Calculations on the Pd_{Ga} defect in zinc-blende GaAs (F-43m, cubic) (charge 0, spin 3/2, about Td symmetry, nucleus: Ga with 4 As at 2.45 Å, 6.92 Å from the atom with the most spin, mean of 12 alike) with HSE06 (remark: the ground state is unsure; the isotropic part lacks core polarization) yield an A_iso(⁶⁹Ga) of 0.61 MHz and a ⁶⁹Ga anisotropic hyperfine parameter b (A∥ = a + 2b) of 0.16 MHz.

Calculations on V_As near the Al2O3/In0.5Ga0.5As(110) interface (distance into In0.5Ga0.5As from interface 1 of 5.0 Å, interface 1 being the upper (110) face of In0.5Ga0.5As against Al2O3, neighbours 2 Ga + 2 In) with HSE06 (remark: one site in one model; one charge is only metastable; includes a wider rearrangement of the stack; this method missed its lab check; includes rebonding) yield a vertical transition level relative to the valence band maximum of In0.5Ga0.5As, q = +1 → 0 of 1.15 eV, an E(q = 0, geometry of q = +1) − E(q = 0, relaxed geometry) of 0.42 eV, a vertical transition level relative to the valence band maximum of In0.5Ga0.5As, q = 0 → +1 of 0.26 eV, an E(q = +1, geometry of q = 0) − E(q = +1, relaxed geometry) of 0.47 eV and a configuration coordinate displacement ΔQ for the +1/0 transition of 50.1 amu^½ Å.

Calculations on an O atom (bonded to Mo, and to Zn of the surface; one of 2 alike) of intact adsorbed MoO2Cl2 on bare zinc-blende ZnS(110) (adsorbed at a surface density of 0.82 × 10¹⁴ per cm²) with r2SCAN on r2SCAN+rVV10 geometries yield a ground-state partial charge on O from Bader analysis of -0.86 e.

With r2SCAN, we obtain for an O atom (neighbours In at 2.06 Å (which has 5 O), In at 2.17 Å (6 O), In at 2.20 Å (4 O); 2.69 Å from the defect) at an O vacancy with one H 2.8 Å away (charge -1; as H on metal; the missing O was bonded to 4 In; the metals nearest to the vacant site are In at 1.8 Å, In at 2.1 Å, In at 2.1 Å, In at 2.6 Å and In at 3.7 Å) in glassy In2O3 (remark: not checked against measurements; a learned potential made the glass; it may ionize in a larger cell; metals trap two of the electrons, and in HSE06 such forms are almost never as stable as charge +1; without the cell's charged background, about 0.2 eV higher per unit of positive charge; with the core hole its sign may differ) an initial-state oxygen 1s core-electron binding energy minus its mean value in the film without defects of -0.35 eV and an O 1s binding energy shift in the initial-state approximation, relative to the same atom without the defect of -0.35 eV.

With DD-PBE0 on HSE06 geometries, we obtain for the Pd_{Sn} defect in rutile SnO2 (P42/mnm, tetragonal) (charge -1, spin 1/2, about C2h symmetry, nucleus: Sn with 6 O at 2.05 to 2.08 Å, 3.69 Å from the atom with the most spin, mean of 4 alike) (remark: the isotropic part lacks core polarization) an isotropic component of the tin-119 hyperfine tensor of -32.1 MHz and an anisotropic ¹¹⁹Sn hyperfine coupling constant b (A∥ = a + 2b) of -1.31 MHz.

Calculations on Ag at the Σ13(431)[-111] symmetric tilt GB in bcc Mo (substitutional (Mo replaced), solute loading 0.99 atoms per nm²) with PBEsol + Landauer transport (remark: the same calculation in r2SCAN missed its lab check on pure metals' clean boundaries; may not be converged) yield an additional specific resistance due to the solute of 0.044 fΩ m², an AR of 0.815 fΩ m², an average reflection probability R of 50.0 % and a Landauer–Büttiker conductance per unit area of 0.6138 ×10¹⁵ S/m².

Calculations on Nb migration by the vacancy mechanism in Ti2N (P42/mnm) (on Ti's site, paired with a vacancy of Ti) with r2SCAN yield a Nb magnetic moment in the lowest-energy configuration of 0 Bohr magnetons, a defect-induced volume change upon relaxation, lowest-energy state of -1.0 Å³ and a shortest Nb–N interatomic distance in the most stable configuration of 2.12 Å.

Calculations on the Pd_{Ti} defect in tetragonal SrTiO3 (net magnetization 1 μB (q = -1), 2 μB (q = -2)) with DD-r2SCAN (remark: depends on the cell's size; may include a distortion of the host itself; such values missed their lab check) yield a PL FWHM (0 K, hole capture, initial charge -2) of 0.54 eV.